First-principles data

r2SCAN+rVV10 predicts that CsAuS2 (P4/mbm) has a Bader partial charge averaged over Cs sites of 0.80 e, a Bader partial charge averaged over Au sites of 0.35 e and a Bader partial charge averaged over S sites of -0.58 e.